When a MoSSe/MoSSe bilayer whose lower layer has its Se side up and upper layer its Se side down (S-Mo-Se then Se-Mo-S from the bottom), sliding from AbA BcB to AbA CaC (ε_biaxial = +2%, registry given bottom first, anions in caps) is calculated with DFT (LDA) (remark: not checked against measurements), the 2D elastic stiffness constant C11 of the monolayer is 116.5 N/m and the 2D elastic stiffness constant C12 of the monolayer is 26.4 N/m.